Simulation summary

| crystal | space group | functional | shear modulus [GPa] | Young's modulus [GPa] |
|---|---|---|---|---|
| KSr2Cr4P4 | I4mm | r2SCAN+rVV10 | 17 | 41 |
| NaBaPd | Pnma, no. 62 | r2SCAN | 13 | 33 |
| NiTeO3 | Pbca, no. 61 | r2SCAN+U | 32 | 83 |
| TiW2C3 | P6_3/mmc, no. 194 | PBEsol | 255 | 619 |
| Zn3V2O8 | P-1, no. 2 | r2SCAN | 31 | 82 |
| TlCl3 | C2/m | r2SCAN+rVV10 | 7 | 19 |
| SrCaYRuO6 | Pc | r2SCAN | 73 | 188 |
| NaSc36As32Te8 | C2/m, no. 12 | r2SCAN+rVV10 | 47 | 118 |
| K2CuVSe4 | Fddd, no. 70 | r2SCAN | 8 | 21 |
| LiAgAl2Se4 | I-4, no. 82 | r2SCAN+rVV10 | 19 | 50 |
| Ti3Te2O12 | P321 | r2SCAN | 57 | 142 |
| Th2GeTe | R-3m, no. 166 | r2SCAN | 38 | 98 |